Calculations on hexagonal dicobalt germanide with PBEsol (remark: doubtful) yield an E_f of -0.12 eV/atom.

Calculations on Ru2RhAl3 (P4/mmm) with BEEF-vdW yield an E_f of -0.83 eV/atom.

With mBEEF, we obtain for Sn2Ge3C (P3m1) (remark: doubtful: it includes the strain energy of another functional's geometry) an E_f of 0.43 eV/atom.

With BEEF-vdW, we obtain for AlCu2Y2 (Cmmm) an E_f of -0.36 eV/atom.

Calculations on Zr6NbSc (P-6m2) with r²SCAN yield an E_f of 0.06 eV/atom.

Calculations on PdY (Cmcm) with PBEsol yield an E_f of -0.89 eV/atom. Experimentally, PdY (phase not stated) has a formation enthalpy of -190 kJ/mol (298 K, high temperature calorimetry).

With HSE06, we obtain for Rh4Mo (I4/mmm) an E_f of -0.11 eV/atom.

With PBEsol, we obtain for Cu4Co4Ru (I4/mmm) an E_f of 0.21 eV/atom.

With SevenNet-0+D3(BJ) (machine-learned potential), we obtain for ordered Al0.75In0.25PS3Se (P1) an E_f of -0.55 eV/atom.

With PBEsol, we obtain for InFe3 (Pm-3n) an E_f of 0.22 eV/atom.

With r²SCAN, we obtain for Bi2NiHf6 (P-62m) an E_f of -0.31 eV/atom.

With r2SCAN-L, we obtain for Ni2Pt3Fe (P1) (atomic ordering with P1 symmetry) (remark: doubtful: it includes the strain energy of another functional's geometry) an E_f of -0.11 eV/atom.

With PBEsol, we obtain for Sc5BSn3 (P63/mcm) an E_f of -0.69 eV/atom.

Calculations on SnSrSe2 (Cm) with WC yield an E_f of -1.27 eV/atom.

Calculations on ordered CdS0.25Te0.75 (R3m) with PET-MAD-S 1.6 (machine-learned potential) yield an E_f of -0.60 eV/atom.

Calculations on CaBaP (P4/nmm) with r²SCAN yield an E_f of -0.95 eV/atom.